Simulation summary

## RbK3Cr2O8 (P-3m1)
DFT-r2SCAN results
m<sub>e</sub>* in the ab plane: 5.9 m_e
electron effective mass along the c axis: 10 m_e

## C<sub>19</sub>H<sub>17</sub>NS (No. 2)
r²SCAN+rVV10 results
electron effective mass along a direction 16° from the reciprocal axis c*: 1.7 m_e
effective electron mass at 12° to the a direction: 3.4 m_e
electron effective mass at 11° from the normal to the ac plane: 7.7 m_e

## BaTeO3 (Pnma)
DFT-r2SCAN results
m<sub>e</sub>*[010]: 1.3 m_e
electron effective mass along the c axis: 1.4 m_e
m<sub>e</sub>* along a: 4.2 m_e

## Mg<sub>3</sub>In<sub>2</sub>F<sub>8</sub> (No. 12)
r²SCAN+rVV10 results
electron effective mass along the c axis: 0.54 m_e
m<sub>e</sub>*[010]: 0.75 m_e
electron effective mass perpendicular to the bc plane: 6.1 m_e

## Ba<sub>5</sub>Yb<sub>8</sub>Zn<sub>4</sub>O<sub>21</sub> (No. 87)
DFT-r2SCAN results
electron effective mass along the c axis: 13 m_e

## C<sub>14</sub>H<sub>16</sub>O<sub>5</sub> (No. 2)
r²SCAN+rVV10 results
conduction-band effective mass 6° off the bc-plane normal: 13 m_e
effective electron mass along a direction 7° from [010]: 35 m_e

## LiMn<sub>3</sub>(HSeO<sub>3</sub>)<sub>6</sub>(SeO<sub>3</sub>)<sub>2</sub> (No. 148)
r²SCAN+U results
m<sub>e</sub>* in the ab plane: 1.1 m_e
electron effective mass along the c axis: 12 m_e

## Ag<sub>3</sub>In(IO<sub>3</sub>)<sub>6</sub> (No. 2)
DFT-r2SCAN results
electron m* at 7° relative to the c axis: 0.56 m_e
electron effective mass along an axis tilted 20 degrees from [110]: 1.9 m_e
electron effective mass along an axis tilted 7 degrees from [1−10]: 2.9 m_e

## SrY<sub>2</sub>RhO<sub>6</sub> (No. 14)
DFT-r2SCAN results
m<sub>e</sub>*[010]: 14 m_e
conduction-band effective mass 7° off the bc-plane normal: 32 m_e

## Rb<sub>2</sub>NaMnO<sub>4</sub> (No. 11)
r²SCAN+U results
m<sub>e</sub>*[010]: 7.0 m_e
electron effective mass along an axis tilted 4 degrees from [10−1]: 8.1 m_e
electron effective mass along an axis tilted 12 degrees from [101]: 14 m_e

## LiBaBiS<sub>3</sub> (No. 11)
r²SCAN+rVV10 results
m<sub>e</sub>*[010]: 0.19 m_e
effective electron mass at 3° to the a direction: 0.64 m_e
electron effective mass along a direction 3° from the reciprocal axis c*: 9.1 m_e

## aramayoite (Ag<sub>3</sub>BiSb<sub>2</sub>S<sub>6</sub>)
DFT-r2SCAN results
electron effective mass along a direction 9° from the reciprocal axis c*: 0.33 m_e
electron effective mass along an axis tilted 21 degrees from [110]: 1.0 m_e
electron effective mass along an axis tilted 17 degrees from [1−10]: 1.7 m_e

## TlSrSbI6 (P312)
r²SCAN+rVV10 results
m<sub>e</sub>* in the ab plane: 0.89 m_e
electron effective mass along the c axis: 0.47 m_e

## K<sub>3</sub>MoO<sub>3</sub>(PO<sub>4</sub>) (No. 12)
DFT-r2SCAN results
m<sub>e</sub>*[010]: 4.3 m_e
electron effective mass along a direction 21° from the reciprocal axis c*: 4.9 m_e

## Fr<sub>2</sub>NbIBr<sub>5</sub> (No. 107)
r²SCAN+rVV10 results
m<sub>e</sub>* in the ab plane: 1.7 m_e
electron effective mass along the c axis: 4.8 m_e

## InOF (No. 59)
r²SCAN+rVV10 results
m<sub>e</sub>*[010]: 0.28 m_e
m<sub>e</sub>* along a: 0.29 m_e
electron effective mass along the c axis: 0.33 m_e